Co₂La₂Y in C2/c by r2SCAN → paramagnetic Curie–Weiss temperature 189 K